Computed values

Q: What does BEEF-vdW give for CdGa5Al5O16 (space group Cm) (remark: doubtful: it includes the strain energy of another functional's geometry)?
A: The formation energy is -2.33 eV per atom.